First-principles data

potassium copper antimonide (K2CuSb) [No. 63], temperature: 300, doping: 18 by scattering in proportion to the density of states in r²SCAN with spin-orbit coupling => n-type Seebeck coefficient S at 10¹⁸ cm⁻³ and 300 K (DOS-proportional scattering) -355 uV/K, Seebeck coefficient α (p-type, carrier concentration 10¹⁸/cm³, 300 K, τ(E) ∝ 1/DOS(E)) 492 uV/K